Computed values

Task: estimate the LDA result for CdHg6SeTe6 (space group Imm2).
Answer: theoretical bandgap energy 0.00 eV

Task: estimate the HSE06+D3(BJ) result for a neutral Se antisite on the Sn site (site 2 of 2) in Ta2Sn3Se10 (space group P-1) (30-atom supercell, elemental reference states) (remark: doubtful: it includes the strain energy of another functional's geometry).
Answer: energy of formation 2.19 eV

Task: estimate the HSE06 result for HfW3N2 (space group P4mm).
Answer: density of states N(E) averaged over approximately EF ± 0.4 eV 0.235 states/eV per atom

Task: estimate the HSE06 result for a neutral Te antisite on the Zn site (site 6 of 7) in CdZn7SeTe7 (space group P1) (32-atom supercell, elemental reference states) (remark: doubtful: it includes the strain energy of another functional's geometry).
Answer: energy of formation 3.16 eV

Q: What does r2SCAN+rVV10 give for Ir at the Pb position in galena (lead(II) sulfide) (space group Fm-3m) (dopant: Ir, 12.5%)?
A: The theoretical occupied-unoccupied gap is 0.000 eV.

Task: estimate the MACE-MPA-0 (machine-learned potential) result for Co3IrIn8 (space group P422).
Answer: G_VRH 41.04 GPa, Young's modulus (Voigt–Reuss–Hill average) 103.1 GPa, ω_max(Γ) of the simulation cell 189.9 cm⁻¹, energy relative to the composition-weighted average of IrIn2 and CoIn2 in their I4/mcm forms -3.797 meV per atom, Poisson's ratio νH in the Hill approximation 0.256 and aggregate compressional wave velocity VP 3.691 km s⁻¹

Task: estimate the PBEsol result for Nb2CrFe3 (space group R-3m).
Answer: length of lattice vector a 4.819 angstrom and unit-cell edge length c 11.25 angstrom

Q: What does HSE06 give for the neutral H interstitial in Sn5Si2Ge7 (space group R3m) (42-atom supercell, elemental reference states) (remark: doubtful: it includes the strain energy of another functional's geometry)?
A: The energy of formation is 1.97 eV.

Q: What does r2SCAN give for a neutral S interstitial in SrLaAgS2Te (space group Cmcm) (36-atom cell, from the pure elements)?
A: The energy of formation is 0.35 eV.

Task: estimate the PBEsol result for As at the P position in GaAl2PSb2 (space group Cm) (1 of 6 replaced).
Answer: substitution energy E_sub 0.17 eV

Q: What does HSE12s give for a neutral In vacancy defect in BaAgInP2 (space group C2/m) (30 atoms/cell)?
A: The theoretical largest eigenvalue gap in the neighborhood of the Fermi level is 0.532 eV, the net spin magnetization integrated over the cell is 1 Bohr magnetons and the maximum local spin moment is 0.160 Bohr magnetons.

Q: What does HSE06 give for a (0 1 0)-oriented surface of Sr3In2As4 (space group C2/m) (film thickness 8.7 Å)?
A: The theoretical bandgap energy is 1.08 eV.

Q: What does HSE06 give for Cl at the N position (next to 2 Hf and 4 Sc) in Sc5Hf3N8 (space group R-3m) (1 of 16 replaced) (remark: doubtful: it includes the strain energy of another functional's geometry)?
A: The substitution energy E_sub is 4.32 eV.

Q: What does GAM give for Ag5Al7 (space group Pm) (remark: doubtful: it relaxed to a cell whose proportions differ from the given one's by over 8%)?
A: The density of states N(E) averaged over approximately EF ± 0.4 eV is 0.358 states/eV per atom.

Q: What does r2SCAN give for a slab model of the (11-20) surface of YHfP2 (thickness ≈ 8 Å, indices referred to the ordered cell)?
A: The theoretical bandgap energy is 0.00 eV.

Q: What does HSEsol give for Y5Pt2Ag (space group I4/mcm)?
A: The density of states N(E) averaged over approximately EF ± 0.4 eV is 0.817 states/eV per atom.

Task: estimate the PBEsol result for a neutral Ga vacancy defect (site 3 of 4) in Ga4Al2N5P (space group Cm) (36 atoms/cell) (remark: doubtful).
Answer: net spin magnetization integrated over the cell 0.909 Bohr magnetons

Task: estimate the rev-vdW-DF2 result for Cu at the Hf position in cubic hafnium(IV) nitride (1 of 12 replaced) (remark: doubtful: it includes the strain energy of another functional's geometry).
Answer: substitution energy E_sub 7.70 eV

Q: What does r2SCAN+rVV10 give for Cr at the Mo position (next to 12 Al) in TiMo2Al8 (space group Cm) (1 of 10 replaced)?
A: The density of states N(E) averaged over approximately EF ± 0.4 eV is 0.421 states/eV per atom.

Task: estimate the PBEsol result for the (001) surface of Lu2TiO5 (space group Cmcm) (5.1 Å film).
Answer: ionisation energy 4.28 eV

Task: estimate the r2SCAN result for CaNb3O6 (space group Immm).
Answer: length of lattice vector a 6.677 angstrom, length of lattice vector b 7.081 angstrom and unit-cell edge length c 10.28 angstrom

Task: estimate the r2SCAN+D3(BJ) result for Zr at the Y position in KYSiS4 (space group P21) (1 of 4 replaced).
Answer: substitution energy E_sub 2.33 eV

Task: estimate the PBEsol result for lanthanum fluorosulfide (space group P63/mmc).
Answer: length of lattice vector a 4.131 angstrom and unit-cell edge length c 7.667 angstrom

Q: What does HSE06 give for Sn at the P position (site 4 of 5) in In4Al2P5Sb (space group P1) (1 of 10 replaced)?
A: The theoretical occupied-unoccupied gap is 0.000 eV.